Formula & Symmetry & Case & Theory & Remark & Work function φ [eV] \\
\hline
Mo$_3$S$_5$Te & - & neutral molybdenum vacancy defect (Vac$_{Mo}$) (next to 5 S and 1 Te) in a sheet, 27-atom supercell & DFT (PBEsol) & doubtful & 4.99 \\
BaCa2Mg & P4/mmm & (110) surface, 11.1 Å film & hybrid DFT (HSE06) & - & 2.61 \\
C14 Cr$_2$Ti (10$\bar{1}$0) surface & P6$_3$/mmc & 12.5 Å thick layer & hybrid DFT (HSE06) & - & 3.88 \\
SrIrCoSi2 & I-4m2 & (100) surface, 8.0 Å film & optB88-vdW & - & 3.71 \\
MnAl2Ge & Cmcm & (001) surface, 3.9 Å film & PBEsol+SOC & - & 3.80 \\
tetragonal U$_3$Si (triuranium silicide) & I4/mcm & (101) surface, 4.8 Å thick layer & DFT (r2SCAN) & - & 3.59 \\
monoclinic Ag$_3$Ga$_2$Zn$_3$ (010) surface & C2/m & 5.1 Å thick layer & hybrid DFT (HSE06) & - & 4.02 \\
tetragonal AuIrTi$_4$ (101) surface & P4/mmm & 11.6 Å thick layer & GAM & - & 3.20 \\
rhombohedral Al$_4$C$_6$HfZr$_2$ (10$\bar{1}$1) surface & R$\bar{3}$m & 8.6 Å thick layer & DFT (PBEsol) & - & 4.03 \\
NbRhAu & I4mm & (110) surface, 4.7 Å film & r2SCAN+SOC & - & 4.74 \\
tetragonal GeLaORh (101) surface & P4/nmm & 11.1 Å thick layer & MS0 & - & 2.60 \\
tetragonal CaO$_2$Y$_2$ (100) surface & I4/mmm & 5.8 Å thick layer & DFT (LDA) & - & 2.55 \\
TiRh4Al5 & P4/mmm & (110) surface, 8.3 Å film & DFT (r2SCAN) & - & 4.69 \\
cubic HgTl (110) surface & Pm$\bar{3}$m & 5.3 Å thick layer & DFT (PBEsol) & - & 3.94 \\
rhombohedral Al$_2$Nb$_2$Ti$_3$ (10$\bar{1}$1) surface & R$\bar{3}$m & 7.6 Å thick layer & DFT (PBEsol) & - & 3.65 \\
hexagonal Ga$_3$NiSi$_2$Y$_3$ (10$\bar{1}$0) surface & P$\bar{6}$2m & 5.9 Å thick layer & DFT (PBEsol) & - & 3.39 \\